Calculated properties

a-SiO₂ (4.1 OH/nm²), band of the bend of CH bonded to two C and Ru (the 4th highest in wavenumber of 4 such; 6 modes per cell) at the reacting site before the step O-H* + O-Ru(C5H5)* → (O)2Ru* + CpH (earlier: RuCp2 binds at O-H and loses Cp as CpH), computational cell 1.5 nm² in area
functional: PBEsol
remark: not checked against measurements; one small patch, and a learned potential made the glass; rough, from few k-points
integrated IR absorption intensity per cell, summed over both in-plane polarisations: 210 km/mol

(110)-oriented silicon with hydrogen surface termination outside the reaction site, band of the Si-H stretch of SiH bonded to Ge and two Si (one mode per cell) at the reacting site after the step B2H6(g) → BH3* + BH3(g) (at two bonded surface atoms (bare Ge and bare Ge)), computational cell 1.3 nm² in area
functional: PBEsol
remark: not checked against measurements; the product may have lower forms
integrated IR absorption intensity per cell, polarised along the surface normal: 5.9 km/mol

β-Si₃N₄(0001) with 6.0 NH₂/nm² and 6.0 NH/nm², band of the N-H stretch of hydrogen-bonded NH2 bonded to Si (the lower in wavenumber of 2 such; one mode per cell) at the reacting site before the step N-Hf(NH2)(NMe2)2* + NH3 → N-Hf(NH2)2(NMe2)* + HNMe2 (earlier: Hf(NMe2)4 binds at N-H and loses NMe2 as HNMe2, then NH3 replaces the grafted group's NMe2 with NH2, releasing HNMe2), computational cell 1.5 nm² in area
functional: rev-vdW-DF2
remark: not checked against measurements
integrated IR absorption intensity per cell, polarised along the surface normal: 91 km/mol